[PBEsol on HSE06 geometries] HfZrO4 (Pc), Cu on Hf's site, polar orthorhombic phase, Hf and Zr in alternate (001) planes, charge +2, spin 3/2, about C1 symmetry, nucleus: Zr with 7 O at 2.02 to 2.27 Å, 4.8 Å from the atom with the most spin (remark: hardly checked against measurements for such a metal; a lower, rearranged state exists; the isotropic part is numerically unsure by about 3 MHz; the isotropic part lacks core polarization): isotropic component of the ⁹¹Zr hyperfine tensor = 3.66 MHz
[r2SCAN on HSE06 geometries] monoclinic ZrO2 (P21/c), vacancy of O next to a vacancy of Zr, charge -1, spin 1/2, on the O site with 3 Zr at a mean 2.09 Å, about C1 symmetry, nucleus: Zr with 7 O at 2.06 to 2.26 Å, 2.22 Å from the atom with the most spin (remark: this charge is never the stable one; the isotropic part is numerically unsure by about 3 MHz; the isotropic part lacks core polarization; in a test radical the isotropic part was over 25% off the all-electron value): isotropic component of the ⁹¹Zr hyperfine tensor = 10.8 MHz